Calculated properties

Q: What does rigid-ion Morse (force field) give for Zn2Mg5O7 (I4/mmm) (+1.2% uniaxial strain along [001])?
A: The volume is 9.4 Å³ per atom.

Task: estimate the HSE06@PBE result for AGS (AgGaS2) (R3m).
Answer: computed smallest direct gap 1.739 eV
As measured, AgGaS2 (I-42d) has a band gap of 2.73 eV.

Q: What does rev-vdW-DF2 give for PbSiCSn (Pmm2) (+2% uniaxial strain along [010]) (remark: doubtful)?
A: The energy relative to the unstrained cell is 2.214 meV/atom.

Task: estimate the rev-vdW-DF2 result for magnesia (MgO) (P4/mmm).
Answer: hole mass (harmonic mean over directions) 2.647 m_e